DFT results

1. tetragonal potassium arsenide (K5As4) (I4_1/a): r²SCAN+rVV10 formation energy from the elements -0.48 eV per atom; vs experiment: K5As4 (C2/m): formation enthalpy -452.7 kJ/mol, or -0.5213 eV/atom (298 K)
2. Sr6ScAl(BO3)6 (R-3): r2SCAN meta-GGA formation energy from the elements -3.14 eV per atom
3. tetragonal Cu2MgGeSe4 (I-4): r2SCAN meta-GGA formation energy from the elements -0.57 eV per atom
4. rhombohedral intermetallic YCu8 (R-3m): r2SCAN meta-GGA formation energy from the elements -0.10 eV per atom
5. monoclinic strontium magnesium hafnium sulfide (SrMgHf2S6) (C2/m): r2SCAN meta-GGA formation energy from the elements -1.93 eV per atom
6. hexagonal calcium aluminum phosphide (Ca6AlP5) (P6_3/mcm): r2SCAN meta-GGA formation energy from the elements -1.25 eV per atom
7. tetragonal terbium molybdenum silicide (TbMoSi) (P4/nmm): r2SCAN meta-GGA formation energy from the elements -0.57 eV per atom
8. trigonal strontium cadmium tin arsenide (Sr5Cd12SnAs12) (P-31m): r²SCAN+rVV10 formation energy from the elements -0.67 eV per atom
9. monoclinic AgSbSiO5 (C2/c): r2SCAN meta-GGA formation energy from the elements -1.82 eV per atom
10. ZnBe2S3 (P61): r2SCAN meta-GGA formation energy from the elements -1.12 eV per atom
11. trigonal Ni3Si5P (P3m1): r2SCAN meta-GGA formation energy from the elements -0.27 eV per atom
12. orthorhombic GaBrCl2 (Fddd): r²SCAN+rVV10 formation energy from the elements -1.19 eV per atom
13. Y7TiGeW7O32 (P1): HSE06 hybrid DFT formation energy from the elements -2.64 eV per atom
14. orthorhombic cesium barium strontium germanide (CsBaSr2Ge4) (Pmmn): r2SCAN meta-GGA formation energy from the elements -0.58 eV per atom
15. FeRhSi2 (P21): r2SCAN meta-GGA formation energy from the elements -0.53 eV per atom
16. Pb3Bi24ThTe24S4 (R3m): r2SCAN meta-GGA formation energy from the elements -0.31 eV per atom
17. half-Heusler LuAuSn: r2SCAN meta-GGA formation energy from the elements -0.88 eV per atom
18. orthorhombic silver chromium fluoride (Ag5CrF8) (Pnnm): r2SCAN meta-GGA formation energy from the elements -1.72 eV per atom
19. Ca6Zr7Ti(BO3)14 (R-3): r2SCAN meta-GGA formation energy from the elements -3.12 eV per atom
20. monoclinic ScTi3Sn7SbO16 (C2/m): GGA-PBEsol formation energy from the elements -2.10 eV per atom
21. orthorhombic intermetallic Pd3Pb3Bi4 (Fmmm): r²SCAN+rVV10 formation energy from the elements -0.17 eV per atom
22. orthorhombic actinium sesquisulfide (Ac2S3) (Pnma): HSE06 hybrid DFT formation energy from the elements -2.44 eV per atom
23. monoclinic sodium silver tin sulfide (Na3AgSn2S6) (C2/m): r²SCAN+rVV10 formation energy from the elements -0.87 eV per atom
24. La2Lu3YMoSb2 (P-6m2): r2SCAN meta-GGA formation energy from the elements -0.67 eV per atom
25. rhombohedral CaHf6C5Bi2 (R-3m): r2SCAN meta-GGA formation energy from the elements -0.84 eV per atom
26. trigonal Mg3Ga2Te4O18 (P321): r2SCAN meta-GGA formation energy from the elements -1.71 eV per atom
27. monoclinic lanthanum tungsten oxide (La5W2O12) (C2/m): r²SCAN+U+rVV10 formation energy from the elements -3.30 eV per atom
28. cubic barium aluminum tantalate (Ba2AlTaO6) (Fm-3m): r2SCAN meta-GGA formation energy from the elements -3.31 eV per atom
29. W10Mo5Tc3SnSb (Amm2), no spin: r²SCAN+rVV10 formation energy from the elements 0.02 eV per atom
30. orthorhombic zirconium tantalum nitride (ZrTa2N4) (Cmcm): r2SCAN meta-GGA formation energy from the elements -1.45 eV per atom
31. cubic Ta4Si3O16 (I-43m): r2SCAN meta-GGA formation energy from the elements -3.00 eV per atom
32. orthorhombic stannous telluride (SnTe) (Cmcm): r²SCAN+rVV10 formation energy from the elements -0.26 eV per atom; vs experiment: SnTe (Fm-3m): formation enthalpy -0.321 eV/atom (298.15 K)